{"compound": "Nb-Pt-Zn compound NbPt6Zn", "space_group": "Cmmm", "method": "MS-B86bl", "remark": "doubtful: it includes the strain energy of another functional's geometry", "E_form [eV/atom]": -0.58}
{"compound": "BaCaMn4P4 (barium calcium manganese phosphide)", "space_group": "Pm", "method": "HSE06 hybrid DFT", "remark": "doubtful: it includes the strain energy of another functional's geometry", "E_form [eV/atom]": -0.33}
{"compound": "In5Ga3P8", "space_group": "C2/m", "method": "optPBE-vdW", "remark": "doubtful: it includes the strain energy of another functional's geometry", "E_form [eV/atom]": 0.02}
{"compound": "Ba3GeS4", "space_group": "P4/mmm", "method": "GGA-PBEsol", "E_form [eV/atom]": -1.56}
{"compound": "C10H6P4O4", "space_group": "Fmmm", "method": "MACE-MPA-0 (machine-learned potential)", "remark": "doubtful: it includes the strain energy of another functional's geometry", "E_form [eV/atom]": -0.27}
{"compound": "Cd2Hg5S7 (cadmium mercury sulfide)", "space_group": "R3m", "method": "GGA-PBEsol", "E_form [eV/atom]": -0.30}
{"compound": "Ca-Au-Li compound CaAuLi3", "space_group": "I4mm", "method": "MACE-MPA-0 (machine-learned potential)", "E_form [eV/atom]": -0.33}
{"compound": "BaTaAs2 (barium tantalum arsenide)", "space_group": "P63/mmc", "method": "DFT-LDA", "E_form [eV/atom]": -0.72}
{"compound": "Ba2TiSnO6 (barium titanium tin oxide)", "space_group": "Fm-3m", "method": "SevenNet-0 (machine-learned potential)", "E_form [eV/atom]": -2.69}
{"compound": "CaLa3Ni2Si2 (calcium lanthanum nickel silicide)", "space_group": "P1", "method": "GGA-PBEsol", "E_form [eV/atom]": -0.52}
{"compound": "WP2", "space_group": "I4/mcm", "method": "GGA-PBEsol", "E_form [eV/atom]": -0.21}
{"compound": "RaTiF6", "space_group": "R-3m", "method": "GGA-PBEsol", "E_form [eV/atom]": -3.67}
{"compound": "La3Ni2N3P2", "space_group": "I4/mmm", "method": "MS-PBEl", "remark": "doubtful: it includes the strain energy of another functional's geometry", "E_form [eV/atom]": -1.18}
{"compound": "Cd2Be3Se5", "space_group": "I-4m2", "method": "MS0", "remark": "doubtful: it includes the strain energy of another functional's geometry", "E_form [eV/atom]": -0.73}
{"compound": "Cs2SnCl4I2", "space_group": "I4/mmm", "method": "r2SCAN meta-GGA", "E_form [eV/atom]": -1.58}
{"compound": "Ag2NiSnS4 (silver nickel tin sulfide)", "space_group": "I-4", "method": "DFT-LDA", "remark": "doubtful: it includes the strain energy of another functional's geometry", "E_form [eV/atom]": -0.30}